Calculated properties

With r2SCAN+rVV10, we obtain for amorphous Ge₃₀As₂₆Te₃₉Se₅ (remark: a learned potential made the glass) a density ρ of 5.238 g/cm^3, an E-modulus of 26.3 GPa, an average coordination number Z of 2.86, an average bond length of 2.593 Å and a ΔE_form of 0.0612 eV atom⁻¹. With r2SCAN+rVV10, we obtain for amorphous Si₀.₅₇Al₀.₂₇Y₀.₁₆O₀.₆₃N₀.₇₇ (remark: a learned potential made the glass) a density ρ of 3.440 g/cm^3, an E-modulus of 165 GPa, an average cation coordination number of 4.49, an average bond length of 1.903 Å and a ΔE_form of -2.09 eV atom⁻¹. Calculations on amorphous Hf50Zr26Nb24 oxide with DFT-r2SCAN (remark: a learned potential made the glass) yield a static relative permittivity εr of 21.1. Calculations on amorphous 65.9SiO₂·11.7La₂O₃·16.8TiO₂·5.6ZrO₂ with DFT-r2SCAN (remark: a learned potential made the glass) yield a static relative permittivity εr of 12.2. With r2SCAN+rVV10, we obtain for amorphous Si₀.₅₆Zr₀.₂₃B₀.₂₁O₀.₉₄₇N₀.₆₃₂ (remark: a learned potential made the glass) a density ρ of 3.255 g/cm^3, an E-modulus of 113 GPa, an average cation coordination number of 4.15, an average bond length of 1.783 Å and a ΔE_form of -2.20 eV atom⁻¹. Calculations on amorphous Ge₂₀Si₆Te₃₄Se₄₀ with r2SCAN with HSE06's shift (remark: a learned potential made the glass; this method failed a lab check: Tauc gap, between like materials) yield a calculated Tauc gap energy ET of 0.917 eV. Calculations on amorphous Al₀.₄₅Si₀.₃₈Y₀.₁₂B₀.₀₅O₁.₃₃₆N₀.₂₃₆ with r2SCAN+rVV10 (remark: a learned potential made the glass) yield a density ρ of 3.142 g/cm^3, an E-modulus of 124 GPa, an average cation coordination number of 4.44, an average bond length of 1.841 Å and a ΔE_form of -2.84 eV atom⁻¹. With DFT-r2SCAN, we obtain for amorphous Si₀.₇₅La₀.₂₅O₁.₂₅N₀.₄₁₇ (remark: a learned potential made the glass) a static relative permittivity εr of 11.7. Calculations on amorphous As₂₉Sb₁₁S₆₀ with r2SCAN+D3 (remark: a learned potential made the glass) yield an energy of formation per atom of -0.107 eV atom⁻¹. With DFT-r2SCAN, we obtain for amorphous Zn67W20In7Ge6 oxide (remark: a learned potential made the glass) a static relative permittivity εr of 13.7. With DFT-r2SCAN, we obtain for amorphous 73.4SiO₂·26.6Al₂O₃ (remark: a learned potential made the glass) a static relative permittivity εr of 4.77. Calculations on amorphous Zr64Co36 with DFT-r2SCAN (remark: a learned potential made the glass) yield a density ρ of 7.232 g/cm^3, an average coordination number Z of 12.4, an average bond length of 2.974 Å and a ΔE_form of -0.0807 eV atom⁻¹. With DFT-HSE06, we obtain for amorphous Ge₂₉Si₁₅Se₅₆ (remark: a learned potential made the glass) a calculated bandgap energy with band tails omitted of 2.29 eV. With r2SCAN+rVV10, we obtain for amorphous Si₃₀N₂₀O₁₀H₄₀ (density 2.362 g/cm³) (remark: a learned potential made the glass) an E-modulus of 94.5 GPa, an average bond length of 1.713 Å, a ΔE_form of -0.798 eV atom⁻¹ and a hydrostatic pressure of 7.2 GPa. Calculations on amorphous Si62B33P5 oxide with r2SCAN+rVV10 (remark: a learned potential made the glass) yield a density ρ of 2.121 g/cm^3, an E-modulus of 48.7 GPa, an average cation coordination number of 3.68, an average bond length of 1.547 Å and a ΔE_form of -2.79 eV atom⁻¹. With r2SCAN with HSE06's shift, we obtain for amorphous Si₀.₇₅Zr₀.₂₅O₁.₃₃₃N₀.₄₄₄ (remark: a learned potential made the glass) a calculated Tauc gap energy ET of 4.20 eV and a n at 633 nm of 1.786. With DFT-r2SCAN, we obtain for amorphous 21.2Ga₂O₃·36.4SiO₂·24.2WO₃·18.2ZnO (remark: a learned potential made the glass) a static relative permittivity εr of 7.51. Calculations on amorphous Si₀.₈₅Al₀.₁₅O₁.₄N₀.₃₅ with r2SCAN+rVV10 (remark: a learned potential made the glass) yield a density ρ of 2.586 g/cm^3, an E-modulus of 111 GPa, an average cation coordination number of 4.04, an average bond length of 1.677 Å and a ΔE_form of -2.52 eV atom⁻¹. Calculations on amorphous P₁₅Se₂₅S₆₀ with r2SCAN with HSE06's shift (remark: a learned potential made the glass; this method failed a lab check: Tauc gap, between like materials) yield a calculated Tauc gap energy ET of 2.00 eV. Calculations on amorphous As₇Te₅₄Se₃₉ with r2SCAN+rVV10 (remark: a learned potential made the glass) yield a density ρ of 5.182 g/cm^3, an E-modulus of 16.9 GPa, an average coordination number Z of 2.22, an average bond length of 2.630 Å and a ΔE_form of 0.0905 eV atom⁻¹. Calculations on amorphous Si₀.₆₃B₀.₂₃Al₀.₁₄O₀.₆₀₇N₀.₈₀₅ with DFT-r2SCAN (remark: a learned potential made the glass) yield a static relative permittivity εr of 6.27. With r2SCAN+rVV10, we obtain for amorphous Hf₀.₆₁La₀.₃₉O₁.₅₉₇N₀.₁₃₉ (remark: a learned potential made the glass) a density ρ of 8.047 g/cm^3, an E-modulus of 110 GPa, an average cation coordination number of 6.28, an average bond length of 2.262 Å and a ΔE_form of -3.57 eV atom⁻¹. Calculations on amorphous Zn38In32Si30 oxide with DFT-r2SCAN (remark: a learned potential made the glass) yield a static relative permittivity εr of 10.7. Calculations on amorphous Fe₆₀Ti₁₃B₂₇ with DFT-r2SCAN (remark: a learned potential made the glass) yield a density ρ of 6.664 g/cm^3, an average coordination number Z of 12.0, an average bond length of 2.478 Å and a ΔE_form of -0.0965 eV atom⁻¹.